* Ge2Sb2S5 (P-3m1): r2SCAN+SOC (remark: The undoped crystal's own electrons and holes change the coefficient by 10 μV/K or more up to 10²⁰ per cm³ at 300 K, up to 10²⁰ at 600 K and up to 10²¹ at 900 K, and the second set's often at heavier doping and lower temperature too. Those values, of which some even have their sign reversed, hang on the overlap, and on giving electrons and holes the same relaxation time. r2SCAN can close a real gap. HSE06 gives these bands a gap of 0.07 eV) thermopower of the undoped material at room temperature assuming DOS-proportional scattering -5 uV/K
* KTl<sub>2</sub>MnBr<sub>6</sub> (potassium thallium manganese bromide) (P-1, No. 2): r2SCAN+SOC μ<sub>orb</sub> of Mn (spins ∥ [0.47 −0.11 1]) 0.037 Bohr magnetons, μ<sub>orb</sub> of Mn (spins ∥ [1 0.33 0.17]) 0.027 Bohr magnetons
* Pb<sub>2</sub>Se<sub>5</sub> (lead selenide) (P1, No. 1): r2SCAN+rVV10 root-mean-square displacement of Pb along one axis at 298 K 0.146 angstrom, root-mean-square displacement of Se along one axis at 298 K 0.128 angstrom
* TlAuPuSe<sub>3</sub> (thallium gold plutonium selenide) (Cmcm, No. 63), 197Au Mössbauer spectroscopy: r2SCAN+rVV10 gold quadrupole splitting Δ -1.67 mm/s, zz component of the Au electric-field-gradient tensor in its principal axis system -15.6 ×10²¹ V/m², Au quadrupolar asymmetry parameter η<sub>Q</sub> 0.26
* Hf-Pd-Pt compound Hf<sub>2</sub>Pd<sub>3</sub>Pt (P4mm, No. 99): r2SCAN zz component of the Pt electric-field-gradient tensor in its principal axis system -26.4 ×10²¹ V/m², Pt quadrupolar asymmetry parameter η<sub>Q</sub> 0.00
* RbBaFeH<sub>6</sub> (rubidium barium iron hydride) (F-43m, No. 216): r2SCAN formation energy from the elements -0.34 eV/atom
* Hf-Pd-Pt compound Hf<sub>2</sub>Pd<sub>9</sub>Pt (P4/mmm, No. 123): r2SCAN zz component of the Hf electric-field-gradient tensor in its principal axis system -0.94 ×10²¹ V/m², abs(C<sub>Q</sub>) for Hf 76.4 MHz, position of the highest-frequency peak in the hafnium NQR spectrum 16.4 MHz, zz component of the Pt electric-field-gradient tensor in its principal axis system -5.25 ×10²¹ V/m², Pt quadrupolar asymmetry parameter η<sub>Q</sub> 0.00
* Ge<sub>3</sub>Te<sub>2</sub>Se (P-3m1, No. 164): r2SCAN+SOC (remark: The undoped crystal's own electrons and holes change the coefficient by 10 μV/K or more up to 10¹⁸ per cm³ at 300 K, up to 10¹⁹ at 600 K and up to 10²⁰ at 900 K, and the second set's often at heavier doping and lower temperature too. Those values hang on the gap, and on giving electrons and holes the same relaxation time. r2SCAN usually makes a gap too narrow. HSE06 gives these bands a gap of 0.29 eV) thermopower of the undoped material at 900 K assuming DOS-proportional scattering 60 uV/K
* In14GaSn (P4/mmm): r2SCAN energy above the convex hull 50 meV per atom
* LaPdPtAl (P-6m2): r2SCAN zz component of the Pt electric-field-gradient tensor in its principal axis system 24.2 ×10²¹ V/m², Pt quadrupolar asymmetry parameter η<sub>Q</sub> 0.00
* orthorhombic cobalt sulfarsenide (010)/tetragonal lead chlorofluoride (001) interface: r2SCAN+rVV10 with HSE06 band edges (remark: this method missed its lab check) conduction band step from PbClF to CoAsS -0.12 eV
* Zr-Pd-Au compound ZrPd<sub>2</sub>Au (I4/mmm, No. 139), 197Au Mössbauer spectroscopy: r2SCAN gold quadrupole splitting Δ -2.58 mm/s, zz component of the Au electric-field-gradient tensor in its principal axis system -24.4 ×10²¹ V/m², Au quadrupolar asymmetry parameter η<sub>Q</sub> 0.00
* non-crystalline GeSiSbSe (atomic ratio Ge:Si:Sb:Se = 20:28:18:34): r2SCAN with HSE06's shift (remark: a learned potential made the glass; this method missed its lab check) real part of the refractive index at 1550 nm 3.492
* Ba<sub>3</sub>Te<sub>2</sub>O<sub>9</sub> (P6<sub>3</sub>/mmc, No. 194), arsenic substitutional on tellurium (As<sub>Te</sub>), optimal growth conditions for forming the defect: r2SCAN with HSE06 band edges (remark: further charges may be stable) formation energy (charge 0, Fermi level at VBM) 2.56 eV, formation energy (charge -1, Fermi level at VBM) 4.08 eV
* 1L-BiClTe/1L-MgPSe<sub>3</sub>: r2SCAN+rVV10 with HSE06 band edges (remark: this method failed a lab check: barrier for holes) valence band step from BiClTe to MgPSe<sub>3</sub> -0.730 eV
* CaIrP (I41md), 193Ir Mössbauer spectrum: r2SCAN iridium quadrupole splitting Δ -4.22 mm/s, zz component of the Ir electric-field-gradient tensor in its principal axis system -24.1 ×10²¹ V/m², Ir quadrupolar asymmetry parameter η<sub>Q</sub> 0.92